First-principles data

RPBE run on interstitial F at the coincidence interface of C54 TiSi2(001) with Ti-terminated TiN(111), one solute atom per 1.38 nm², matched at 7:19 surface cells, rotated by 4.2°, TiN strained by -3.1% and -3.6%, with a the shortest axis and c the longest (remark: the same calculation in r2SCAN missed its lab check; an idealized interface, with no sites tried inside the TiN; the host has moments that may be an artifact; the interface was relaxed in a higher electronic state; the conductor would break within itself first) finished: Δ(2γ_int) per solute atom in the Rice-Wang model, solute on the TiN fracture surface (negative = embrittling) = -2.46 eV
RPBE run on grain-boundary Mn in fcc Cu, S11 (113)[1-10] symmetric tilt boundary, areal solute density 1/0.85 nm⁻² (remark: only its sign in r2SCAN was checked against measurements) finished: effect of solute on work of separation, per solute atom, Rice-Wang (positive = cohesion-enhancing, negative = embrittling), ground-state solute site on either fracture surface = 0.20 eV
PBEsol run on interstitial F at the Σ11 (113)[1-10] symmetric tilt grain boundary in fluorite CoSi2, areal solute density 1/0.94 nm⁻² (remark: not checked against measurements; the fracture surfaces are metastable) finished: effect of solute on work of separation, per solute atom, Rice-Wang (positive = cohesion-enhancing, negative = embrittling), ground-state solute site on either fracture surface = -1.91 eV
PBEsol run on Co at the (10-12)[1-210] symmetric tilt grain boundary in hcp Ru, one solute atom per 0.69 nm² (remark: only its sign in r2SCAN was checked against measurements) finished: effect of solute on work of separation, per solute atom, Rice-Wang (positive = cohesion-enhancing, negative = embrittling), ground-state solute site on either fracture surface = 0.39 eV
PBEsol run on Cl substituting for Al at the coincidence interface of NiAl(110) with Ta-terminated WC-type TaN(0001), one solute atom per 1.51 nm², matched at 13:20 surface cells, rotated by 16.1°, TaN strained by 1.5% and -0.6% (remark: the same calculation in r2SCAN missed its lab check; an idealized interface, with no sites tried inside the TaN; the conductor would break within itself first) finished: Δ(2γ_int) per solute atom in the Rice-Wang model, solute on the NiAl fracture surface (negative = embrittling) = -1.72 eV
PBEsol run on F segregant at the Σ3 (111)[1-10] STGB in bcc Mo, areal solute density 1/0.69 nm⁻² (remark: only its sign in r2SCAN was checked against measurements) finished: effect of solute on work of separation, per solute atom, Rice-Wang (positive = cohesion-enhancing, negative = embrittling), ground-state solute site on either fracture surface = -3.21 eV
RPBE run on Al substituting for W at the coincidence interface of tetragonal WSi2(110) with Ti-terminated TiN(111), one solute atom per 0.71 nm², matched at 4:9 surface cells, rotated by 0.2°, TiN strained by 1.2% and 0.4% (remark: the same calculation in r2SCAN missed its lab check; an idealized interface, with no sites tried inside the TiN; the conductor would break within itself first) finished: Δ(2γ_int) per solute atom in the Rice-Wang model, solute on the TiN fracture surface (negative = embrittling) = 0.01 eV
RPBE run on O at the fcc Ir Σ7 (321)[-111] symmetric tilt GB, areal solute density 1/0.83 nm⁻² (remark: only its sign in r2SCAN was checked against measurements) finished: Rice-Wang strengthening energy per solute atom (positive = strengthening, negative = embrittling), solute left at its as-cleaved site = -2.46 eV
RPBE run on As substituting for Si at the coincidence interface of tetragonal MoSi2(110) with Ti-terminated TiN(111), one solute atom per 0.71 nm², matched at 4:9 surface cells, rotated by 0.1°, TiN strained by 0.9% and 0.6% (remark: the same calculation in r2SCAN missed its lab check; an idealized interface, with no sites tried inside the TiN; the conductor would break within itself first) finished: Δ(2γ_int) per solute atom in the Rice-Wang model, solute on the TiN fracture surface (negative = embrittling) = -1.62 eV
PBEsol run on N segregant at the coincidence interface between Ir(111) and β-Si3N4(0001), area per solute 1.60 nm², supercell with 25:3 surface cells, rotation angle 30°, in-plane strains in Si3N4 of 3.2% and 3.2% (remark: the same calculation in r2SCAN missed its lab check; an idealized interface, with no sites tried inside the Si3N4; includes a transfer of charge that parted faces wouldn't have) finished: Δ(2γ_int) per solute atom in the Rice-Wang model, solute on the Si3N4 fracture surface (negative = embrittling) = 0.83 eV
r²SCAN run on zinc at the coincidence interface of copper (111) with silicon-terminated 3C-SiC(111), area per solute 0.72 nm², supercell with 13:9 surface cells, rotation angle 13.9°, in-plane strains in SiC of -1.4% and -1.4% (remark: this method missed its lab check; an idealized interface, with no sites tried inside the SiC; the conductor would break within itself first) finished: solute-induced change in the work of separation per solute atom in the Rice-Wang model, solute on the Cu side after fracture (negative = embrittling) = -0.25 eV, ΔW_sep (solute on the Cu fracture surface) = -0.06 J/m2
RPBE run on Al substituting for Co at the coincidence interface of Si-terminated CoSi2(111) with N-terminated WC-type TaN(0001), one solute atom per 0.86 nm², matched at 7:12 surface cells, rotated by 10.9°, TaN strained by -2.2% and -2.2% (remark: the same calculation in r2SCAN missed its lab check; an idealized interface, with no sites tried inside the TaN; a lower structure may exist; the clean interface may be only metastable; the conductor would break within itself first; the fracture surfaces are metastable) finished: Δ(2γ_int) per solute atom in the Rice-Wang model, solute on the TaN fracture surface (negative = embrittling) = -0.44 eV
PBEsol run on Si segregant at the N-terminated Ru(0001)/TiN(111) coincidence interface, area per solute 1.01 nm², supercell with 16:13 surface cells, rotation angle 13.9°, in-plane strains in TiN of 0.3% and 0.3% (remark: the same calculation in r2SCAN missed its lab check; an idealized interface, with no sites tried inside the TiN) finished: Δ(2γ_int) per solute atom in the Rice-Wang model, solute on the TiN fracture surface (negative = embrittling) = -1.00 eV
r²SCAN run on interstitial N at the coincidence interface of B20 CoSi(001) with Ta-terminated WC-type TaN(0001), area per solute 1.54 nm², supercell with 8:21 surface cells, rotation angle 0°, in-plane strains in TaN of -0.5% and -1.5% (remark: this method missed its lab check; an idealized interface, with no sites tried inside the TaN; the host has moments that may be an artifact; the interface was relaxed in a higher electronic state; the conductor would break within itself first) finished: Δ(2γ_int) per solute atom in the Rice-Wang model, solute on the TaN fracture surface (negative = embrittling) = -1.83 eV, change in ideal work of separation per unit area on solute segregation, solute remaining on the TaN surface = -0.19 J/m2
PBEsol run on Ru_Ni at the (110) twin boundary of MnP-type NiSi, areal solute density 1/0.68 nm⁻² (remark: not checked against measurements; the fracture surfaces are metastable) finished: effect of solute on work of separation, per solute atom, Rice-Wang (positive = cohesion-enhancing, negative = embrittling), ground-state solute site on either fracture surface = 0.18 eV
RPBE run on interstitial F at the coincidence interface of C54 TiSi2(001) with Ta-terminated WC-type TaN(0001), one solute atom per 1.38 nm², matched at 7:19 surface cells, rotated by 4.2°, TaN strained by -1.2% and -1.8%, with a the shortest axis and c the longest (remark: the same calculation in r2SCAN missed its lab check; an idealized interface, with no sites tried inside the TaN; the conductor would break within itself first) finished: Δ(2γ_int) per solute atom in the Rice-Wang model, solute on the TiSi2 fracture surface (negative = embrittling) = -2.20 eV
PBEsol run on S substituting for Si at the metastable form of the coincidence interface of Si-terminated NiSi2(111) with N-terminated TiN(111), area per solute 0.88 nm², supercell with 7:12 surface cells, rotation angle 10.9°, in-plane strains in TiN of -2.8% and -2.8% (remark: the same calculation in r2SCAN missed its lab check; an idealized interface, with no sites tried inside the TiN; the clean interface may be only metastable; the conductor would break within itself first; the fracture surfaces are metastable) finished: Δ(2γ_int) per solute atom in the Rice-Wang model, solute on the NiSi2 fracture surface (negative = embrittling) = -1.53 eV
r²SCAN run on Si substituting for Ru at the metastable form of the coincidence interface of RuAl(110) with O-terminated α-quartz SiO2(0001), area per solute 1.26 nm², supercell with 10:6 surface cells, rotation angle 0°, in-plane strains in SiO2 of 1.1% and -1% (remark: this method missed its lab check; an idealized interface, with no sites tried inside the SiO2; the partner has distorted; the clean interface may be only metastable; may not be fully relaxed; the host has moments that may be an artifact; the interface was relaxed in a higher electronic state; the conductor would break within itself first; the fracture surfaces are metastable; the bare oxygen-rich face may have a lower form) finished: Δ(2γ_int) per solute atom in the Rice-Wang model, solute on the RuAl fracture surface (negative = embrittling) = 0.00 eV, change in ideal work of separation per unit area on solute segregation, solute remaining on the RuAl surface = 0.00 J/m2
RPBE run on N at the coincidence interface of Ir(111) with TiN(001), one solute atom per 1.02 nm², matched at 16:11 surface cells, rotated by 4.3°, TiN strained by 3.6% and 0.3% (remark: the same calculation in r2SCAN missed its lab check; an idealized interface, with no sites tried inside the TiN) finished: Δ(2γ_int) per solute atom in the Rice-Wang model, solute on the TiN fracture surface (negative = embrittling) = -0.04 eV
RPBE+D4 run on Mn at the coincidence interface of Cu(111) with two sheets of graphene, one solute atom per 0.66 nm², matched at 12:13 surface cells, rotated by 16.1°, graphene strained by -1.5% and -1.5% (remark: the same calculation in r2SCAN missed its lab check; an idealized interface, with no sites tried inside the graphene) finished: solute-induced change in the work of separation per solute atom in the Rice-Wang model, solute on the Cu side after fracture (negative = embrittling) = -0.07 eV
PBEsol run on grain-boundary F in fcc Rh, S11 (113)[1-10] symmetric tilt boundary, areal solute density 1/0.84 nm⁻² (remark: only its sign in r2SCAN was checked against measurements) finished: effect of solute on work of separation, per solute atom, Rice-Wang (positive = cohesion-enhancing, negative = embrittling), ground-state solute site on either fracture surface = -3.73 eV
r²SCAN run on H at the coincidence interface of Mo(110) with Ru(0001), one solute atom per 1.05 nm², matched at 15:16 surface cells, rotated by 24.7°, Ru strained by 3% and 0.9% (remark: this method missed its lab check; an idealized interface, with no sites tried inside the Ru) finished: solute-induced change in the work of separation per solute atom in the Rice-Wang model, solute on the Mo side after fracture (negative = embrittling) = -0.89 eV, ΔW_sep (solute on the Mo fracture surface) = -0.14 J/m2
r²SCAN run on C at the Cu(111)/TiN(111) coincidence interface with N-terminated TiN, area per solute 0.66 nm², supercell with 4:3 surface cells, rotation angle 30°, in-plane strains in TiN of -2.4% and -2.4% (remark: this method missed its lab check; an idealized interface, with no sites tried inside the TiN) finished: solute-induced change in the work of separation per solute atom in the Rice-Wang model, solute on the Cu side after fracture (negative = embrittling) = -0.22 eV, ΔW_sep (solute on the Cu fracture surface) = -0.05 J/m2
r²SCAN run on interstitial oxygen at the coincidence boundary between CoAl(110) and the Si-terminated (111) surface of 3C-SiC, area per solute 0.90 nm², supercell with 8:11 surface cells, rotation angle 12.4°, in-plane strains in SiC of 3.1% and -3.3% (remark: this method missed its lab check; an idealized interface, with no sites tried inside the SiC; may not be fully relaxed; the host has moments that may be an artifact; the interface was relaxed in a higher electronic state) finished: Δ(2γ_int) per solute atom in the Rice-Wang model, solute on the CoAl fracture surface (negative = embrittling) = 0.58 eV, change in ideal work of separation per unit area on solute segregation, solute remaining on the CoAl surface = 0.10 J/m2
r²SCAN run on Ag (fcc) sigma-9 (221)[1-10] symmetric tilt boundary containing Ga, areal solute density 1/0.76 nm⁻² (remark: only its sign was checked against measurements) finished: effect of solute on work of separation, per solute atom, Rice-Wang (positive = cohesion-enhancing, negative = embrittling), ground-state solute site on either fracture surface = 0.02 eV, change in the Griffith work of interfacial separation due to the solute (most stable site on either fracture surface) = 0.00 J/m2
RPBE run on Mo substituting for Cu at the (101)[010] symmetric tilt grain boundary in θ-CuAl2, one solute atom per 0.92 nm² (remark: not checked against measurements; a lower structure of the clean boundary exists) finished: effect of solute on work of separation, per solute atom, Rice-Wang (positive = cohesion-enhancing, negative = embrittling), ground-state solute site on either fracture surface = 0.12 eV
PBEsol run on P substituting for Ti at the coincidence interface of C54 TiSi2(001) with Si-terminated 3C-SiC(111), 1 solute atom/0.59 nm², supercell matching 3:7 surface cells, rotation θ = 10.7°, ε(SiC) = 1.6%, 1%, with a < b < c (remark: the same calculation in r2SCAN missed its lab check; an idealized interface, with no sites tried inside the SiC; the two sides sheared, so it depends on the coverage) finished: Δ(2γ_int) per solute atom in the Rice-Wang model, solute on the TiSi2 fracture surface (negative = embrittling) = -1.06 eV
RPBE run on Mo at the coincidence interface of Ru(0001) with bcc Ta(110), one solute atom per 0.76 nm², matched at 6:5 surface cells, rotated by 19.5°, Ta strained by 0.2% and -1.8% (remark: the same calculation in r2SCAN missed its lab check; an idealized interface, with no sites tried inside the Ta; the conductor would break within itself first) finished: solute-induced change in the work of separation per solute atom in the Rice-Wang model, solute on the Ru side after fracture (negative = embrittling) = -0.24 eV
RPBE run on Ti-site Cl at the (113) twin boundary in the C54 phase of TiSi2, solute coverage of one atom per 0.72 nm², a < b < c setting (remark: not checked against measurements; a lower, rearranged form isn't counted; the fracture surfaces are metastable) finished: Rice-Wang strengthening energy per solute atom (positive = strengthening, negative = embrittling), solute left at its as-cleaved site = -2.38 eV
r2SCAN+rVV10 run on Cl substituting for Al at the coincidence interface of Al3Sc(111) with two sheets of graphene, one solute atom per 0.87 nm², matched at 3:16 surface cells, rotated by 30°, graphene strained by 1.8% and 1.8% (remark: the same calculation in r2SCAN missed its lab check; an idealized interface, with no sites tried inside the graphene) finished: Δ(2γ_int) per solute atom in the Rice-Wang model, solute on the Al3Sc fracture surface (negative = embrittling) = -0.65 eV, change in ideal work of separation per unit area on solute segregation, solute remaining on the Al3Sc surface = -0.12 J/m2
RPBE run on Si at the coincidence interface of Mo(110) with Ti(0001), one solute atom per 1.05 nm², matched at 15:14 surface cells, rotated by 0.4°, Ti strained by 1.4% and -0.6% (remark: the same calculation in r2SCAN missed its lab check; an idealized interface, with no sites tried inside the Ti; the partner has distorted; the host has moments that may be an artifact) finished: solute-induced change in the work of separation per solute atom in the Rice-Wang model, solute on the Ti side after fracture (negative = embrittling) = 1.21 eV
RPBE run on Si at the Cu(111)/TaN(0001) coincidence interface with Ta-terminated WC-type TaN, area per solute 0.66 nm², supercell with 4:3 surface cells, rotation angle 30°, in-plane strains in TaN of -0.6% and -0.6% (remark: the same calculation in r2SCAN missed its lab check; an idealized interface, with no sites tried inside the TaN; the conductor would break within itself first) finished: Δ(2γ_int) per solute atom in the Rice-Wang model, solute on the TaN fracture surface (negative = embrittling) = -0.03 eV